First-principles data

compound & case & functional & remark & EB(Rh 3d5/2) (EF = 0, calibrated to one experimental line) [eV] & Rh 3d5/2 relative binding energy (substrate line set to zero) [eV] \\
\hline
pristine Rh(111) & surface Rh atom (bonded to 9 Rh, and to Zn of the adsorbate; level with the adsorbate-free surface's top heavy atom; one of 3 alike) beside the adsorbed product of the step ZnEt* → Zn* + Et* (earlier: ZnEt2 dissociates at its bond to Et), coverage 1.01 per nm² & PBEsol ΔSCF on r2SCAN+rVV10 geometries & its lab check passed, but had no case like this; the product may have lower forms & 306.76 & -0.46 \\